According to r²SCAN+SOC, Ti2MoGe6 in C222 has a N(E) within ~0.4 eV of EF of 0.341 states/eV per atom. At the HISS+SOC level, CaPtAuAl2 in P4/nmm shows a theoretical electronic band gap of 0.0 eV. According to DFT-PBEsol, the Hf4Ru5Sn (101) surface in P4/mmm (9.5 Å thin film) has an E_vac − EF of 3.7 eV. At the HISS level, a nanosheet of carborundum shows a conduction band minimum below the vacuum level of 2.0 eV. According to DFT-r2SCAN, Mg2CdHgSe4 in Cm has a theoretical density of 5.084 g/cm³, a mean NN distance of 2.592 Å, a unit-cell parameter a of 14.20 Å, a b-axis lattice constant of 4.294 Å, a c-axis lattice parameter of 7.378 Å and a cell angle beta (conventional cell) of 100.2 degrees. At the DFT-HSE06 level, a neutral palladium-on-gold antisite defect in PdAu in Pmma (32-site supercell) shows a N(E) within ~0.4 eV of EF of 0.576 states/eV per atom. At the DFT-HSE06 level, the monoclinic gadolinium orthoniobate (110) surface (4.8 Å thin film) shows a net magnetic moment μ of 1.2 μ_B/atom. At the N12 level, the Ta2MoSi2 (100) surface in P4/mbm (13.1 Å thin film) (remark: doubtful: it includes the strain energy of another functional's geometry) shows a surface energy γ of 2.9 J/m².